When LaEuVPO8 (space group I-4m2) is calculated with MS2 (remark: doubtful: it includes the strain energy of another functional's geometry), the enthalpy of formation is -3.01 eV/atom. We ran PBE+D3(BJ) on a two-dimensional (2D) nanosheet of ScSbSeTe₂ (space group #160) (1 monolayer) and found that its enthalpy of formation is -0.67 eV/atom.